First-principles data

## monoclinic Na3Nd(BO3)2 (P21/c, #14)
r2SCAN results
Bader partial charge averaged over Na sites: 0.88 e
Bader partial charge averaged over Nd sites: 2.25 e
Bader partial charge averaged over B sites: 2.38 e
Bader partial charge averaged over O sites: -1.61 e

## ZrVO4 (Cmmm)
r2SCAN+U results
Bader partial charge averaged over Zr sites: 2.70 e
Bader partial charge averaged over V sites: 2.26 e
Bader partial charge averaged over O sites: -1.24 e

## tetragonal MgZn2BeO4 (I-42m, #121)
r2SCAN results
Bader partial charge averaged over Mg sites: 1.73 e
Bader partial charge averaged over Zn sites: 1.24 e
Bader partial charge averaged over Be sites: 1.76 e
Bader partial charge averaged over O sites: -1.50 e

## tetragonal Ba5Pd2Ga (I4/mcm, #140)
r2SCAN results
Bader partial charge averaged over Ba sites: 0.97 e
Bader partial charge averaged over Pd sites: -1.44 e
Bader partial charge averaged over Ga sites: -1.99 e

## monoclinic CsTl2CeCl6 (P21/c, #14)
r2SCAN+U results
Bader partial charge averaged over Cs sites: 0.89 e
Bader partial charge averaged over Tl sites: 0.76 e
Bader partial charge averaged over Ce sites: 2.10 e
Bader partial charge averaged over Cl sites: -0.75 e

## orthorhombic YRh2Ga5 (Immm, #71)
r2SCAN results
Bader partial charge averaged over Y sites: 1.75 e
Bader partial charge averaged over Rh sites: -1.19 e
Bader partial charge averaged over Ga sites: 0.13 e

## tetragonal Nd2MgGe2 (P4/mbm, #127)
r2SCAN results
Bader partial charge averaged over Nd sites: 1.31 e
Bader partial charge averaged over Mg sites: 0.90 e
Bader partial charge averaged over Ge sites: -1.76 e

## trigonal BaInSn (P3m1, #156)
r2SCAN results
Bader partial charge averaged over Ba sites: 1.25 e
Bader partial charge averaged over In sites: -0.42 e
Bader partial charge averaged over Sn sites: -0.82 e